DFT results

1. LaCe(AsO₄)₂ (I-4m2): r²SCAN+U distance to the next valence band of its spin 2.87 eV, distance to the valence top of the other spin 2.89 eV
2. NaNb₆O₁₅F (Amm2): DFT (r2SCAN) gap slope with pressure 10.1 meV/GPa, computed gap slope with log volume -1.62 eV, computed least direct gap slope with log volume -2.25 eV, hydrostatic bulk modulus 159 GPa
3. LaNiGeSi (Cmcm): DFT (r2SCAN) elastic constant (C11) 171 GPa, elastic constant (C12) 73.1 GPa, elastic constant (C13) 56.9 GPa, elastic constant (C22) 183 GPa, elastic constant (C23) 77.3 GPa, elastic constant (C33) 200 GPa
4. La₂Ni₃InGe₄ (P-4m2): DFT (r2SCAN) plasma frequency 3.94 eV, rms Fermi velocity 5.00 ×10⁵ m/s, resistivity times mean free path 17.2 ×10⁻¹⁶ Ω m², lowest plasma frequency 2.29 eV, highest plasma frequency 4.54 eV, resistivity times mean free path along best axis 13.3 ×10⁻¹⁶ Ω m²
5. NaLi₂TiCl₆ (P1): r²SCAN+U mean Bader charge (Na) 0.88 e, mean Bader charge (Li) 0.92 e, mean Bader charge (Ti) 1.95 e, mean Bader charge (Cl) -0.78 e
6. Ca2Zn12Ga5 (R-3m): DFT (r2SCAN) mean Bader charge (Ca) 1.35 e, mean Bader charge (Zn) -0.14 e, mean Bader charge (Ga) -0.20 e
7. Ti₂Pd₃ (C2/m): DFT (r2SCAN) states at the Fermi level 0.75 per eV per atom
8. Sr₂AuGaP (P2₁/m): r²SCAN+rVV10 resistivity times mean free path along worst axis 97.3 ×10⁻¹⁶ Ω m²